With PBEsol on HSE06 geometries, we obtain for Mo on Ga's site in wurtzite GaN (P63mc) (charge +2, spin 1/2, about Cs symmetry, nucleus: Ga with 4 N at 1.92 to 2.03 Å, 3.27 Å from the atom with the most spin) a nuclear quadrupole coupling constant (NQCC) of gallium-69 of 30.9 MHz and a net spin within the atom's Voronoi cell of 0.003 electrons.

With DD-PBE0 on HSE06 geometries, we obtain for Tc on Ga's site in β-Ga2O3 (C2/m) (charge +1, spin 3/2, on the Ga site with 6 O at a mean 2.00 Å, about Cs symmetry, nucleus: Ga with 6 O at 1.91 to 2.13 Å, 3.14 Å from the atom with the most spin, mean of 2 alike) a nuclear quadrupole coupling constant (NQCC) of gallium-69 of 11.7 MHz and a net spin within the atom's Voronoi cell of 0.006 electrons.